cubic In2Sn [Fm-3m]
functional: vdW-DF-cx
remark: doubtful: differences from other cells or methods may come from unequal k-meshes, smearings or other settings
lowest optical phonon at the zone centre (negative if imaginary): 93.47 cm⁻¹

Zr3Au3Zn3Al2Ga [P-1]
functional: PET-OMat-S (machine-learned potential)
lowest optical phonon at the zone centre (negative if imaginary): 45.39 cm⁻¹

orthorhombic CoCu3Al8 [C222]
functional: MACE-MPA-0 (machine-learned potential)
lowest optical phonon at the zone centre (negative if imaginary): 74.21 cm⁻¹

tetragonal CoAl2 [I4/mmm]
functional: GGA-PBEsol
lowest optical phonon at the zone centre (negative if imaginary): 234.4 cm⁻¹

monoclinic BiHf5N4 [C2/m]
functional: PET-OMat-S (machine-learned potential)
lowest optical phonon at the zone centre (negative if imaginary): -37.28 cm⁻¹

tetragonal CsHBr2 [I4/mcm]
functional: LDA
lowest optical phonon at the zone centre (negative if imaginary): 23.27 cm⁻¹

hexagonal ordered In0.75Al0.25B2 [P6/mmm]
functional: GGA-PBEsol
lowest optical phonon at the zone centre (negative if imaginary): -56.20 cm⁻¹

Li2TiF6 [P42/mnm], at 6 GPa
functional: GGA-PBEsol
lowest optical phonon at the zone centre (negative if imaginary): 31.69 cm⁻¹
mean electronic relative permittivity: 2.595
long-wavelength refractive index (mean over directions): 1.611
birefringence (extraordinary less ordinary index): 0.026

monoclinic VTaO4 [P2/c]
functional: GGA-PBEsol
lowest optical phonon at the zone centre (negative if imaginary): -32.12 cm⁻¹

tetragonal Y2O2Te (yttrium oxytelluride) [I4/mmm]
functional: GGA-PBEsol
lowest optical phonon at the zone centre (negative if imaginary): 72.00 cm⁻¹
mean electronic relative permittivity: 7.212
long-wavelength refractive index (mean over directions): 2.686

orthorhombic Ba3CdO4 [Cmmm]
functional: MACE-MPA-0 (machine-learned potential)
lowest optical phonon at the zone centre (negative if imaginary): -108.8 cm⁻¹

hexagonal CuCoS2 [P63/mmc]
functional: MACE-MPA-0 (machine-learned potential)
lowest optical phonon at the zone centre (negative if imaginary): 41.76 cm⁻¹

tetragonal NbZn2Al [P4/mmm]
functional: PET-MAD-S 1.6 (machine-learned potential)
lowest optical phonon at the zone centre (negative if imaginary): 165.6 cm⁻¹

cubic La6InSe8 [Fm-3m]
functional: r²SCAN
lowest optical phonon at the zone centre (negative if imaginary): 52.31 cm⁻¹

hexagonal ordered GaSe0.5S0.5 [P-6m2]
functional: r2SCAN+D3(BJ)
lowest optical phonon at the zone centre (negative if imaginary): 20.44 cm⁻¹

tetragonal SrSc2InGe [I4mm]
functional: PET-OMAD-S (machine-learned potential)
lowest optical phonon at the zone centre (negative if imaginary): 88.92 cm⁻¹